{"compound": "clean Co(0001)", "system": "surface Co atom (bonded to 9 Co, and to Ru of the adsorbate; 0.1 Å below the adsorbate-free surface's top heavy atom) beside the adsorbed product of the step Ru(dmbd)(CO)3 → Ru(dmbd)(CO)2* + CO* (dmbd = 2,3-dimethylbutadiene), coverage = 1.19/nm2", "method": "PBEsol ΔSCF on r2SCAN+rVV10 geometries", "remark": "its lab check passed, but had no case like this; the product may have lower forms; about the mean of a spin-split line", "Co 2p3/2 relative binding energy (substrate line set to zero) [eV]": -0.05}
{"compound": "clean CoSi2(111) surface with Si–Co–Si trilayer termination", "system": "surface Co atom (bonded to 7 Si, and to Cl of the adsorbate; 0.5 Å below the adsorbate-free surface's top heavy atom) beside reacted WCl5 (split into Cl2W (on Co and Si), 2 × Cl (on Si) and Cl (on Co and Si)), coverage = 0.91/nm2", "method": "RPBE ΔSCF on r2SCAN+rVV10 geometries", "remark": "its lab check passed, but had no case like this; other products may be lower", "Co 2p3/2 relative binding energy (substrate line set to zero) [eV]": -0.21}